Calculated properties

Ta((CH3)3CN)(CH3NCH2)(N(CH3)2)2 adsorbed on Al-terminated Al3Ta(110) | rev-vdW-DF2 | minimum adsorbate–surface Ta–Al distance 2.91 Å | shortest adsorbate-surface Ta-Ta bond length 2.99 Å | minimum adsorbate–surface C–Al distance 2.09 Å | minimum adsorbate–surface N–Al distance 1.98 Å | tantalum–carbon bond length in the adsorbate 2.75 Å | longest intra-adsorbate Ta-N bond length 2.31 Å